Simulation summary

* orthorhombic CHPO (Pmn21): r2SCAN mean atomic volume 9.1 Å^3/atom
* orthorhombic ClCsI2Sn (Pmc21): r2SCAN+rVV10 mean atomic volume 41.6 Å^3/atom
* MnP-type AsV: PBEsol mean atomic volume 14.7 Å^3/atom
* tetragonal hafnium titanium antimonide HfTi2Sb (P42/mmc): r2SCAN mean atomic volume 19.2 Å^3/atom